Crystal	Space group	System	Theory	Result
MnFe2Ge3	Cmmm	Al substituting for Ge (site 2 of 2), 1 in 18	BEEF-vdW	density of states within about 0.4 eV of the Fermi level 0.636 states/eV per atom; spin polarisation near the Fermi level -35.65 %; net spin moment of the cell 29.75 μB; largest spin moment on one atom 2.135 μB
GaIn7P7Sb	Cm, #8	neutral P self-interstitial (P_{i}), 32 atoms/cell	HSE06	computed widest gap near the Fermi level 0.254 eV; computed gap between filled and empty levels 0.000 eV